Within SCAN, Sb4Si3GeS4 (space group I-42m, tetragonal) is found to have a DOS within ~0.4 eV of EF of 0.439 states/eV per atom.
Within PBEsol, Cd3SSe2 (space group C2/m) is found to have a DOS within ~0.4 eV of EF of 0.244 states/eV per atom.